Simulation summary

AsCsH2 in No. 8 / LDA / formation energy per atom: -0.4 eV atom⁻¹
AlCuMg2 in No. 38 / r2SCAN+SOC / formation energy per atom: 0.0 eV atom⁻¹